## short-circuited Ru(0001)/Hf$_{0.5}$Zr$_{0.5}$O$_{2}$(111)/Ru(0001) capacitor with a polar Pca2_1 film, 6 cation layers, ordered alloy, hcp Ru strained to match the film, abrupt interfaces, single domain, P referenced to cubic fluorite, 1/2 extra H per outermost cation at the top interface, P pointing away from that interface
TASK on r2SCAN+rVV10 geometries results
remark: not checked against measurements
shift of the top interface's electron barrier from the stoichiometric interface's: 0.12 eV